Simulation summary

compound & symmetry & system & method & remark & lattice thermal conductivity at 300 K (perpendicular to c) [W/(m K)] & lattice thermal conductivity at 300 K (along c) [W/(m K)] \\
\hline
4H-SiC & P63mc & Mg on C's site, 4H polytype, quasi-cubic (k) C site, charge +4, Mg relaxed off the site, like an interstitial beside a vacancy, no free-carrier scattering, 1e20 defects/cm³ & PBEsol (partly with r2SCAN force constants) + T-matrix and Boltzmann transport & the same calculation in r2SCAN missed its lab check on dopants that give free carriers; the defect's scattering is probably a little low; from a small supercell, whose images affect the defect strongly; rough, as an atom is too loosely held to be harmonic & 131 & 139 \\